DFT results

InScZnO4 (R3m, rhombohedral) by WC -> volume 13 Å³ per atom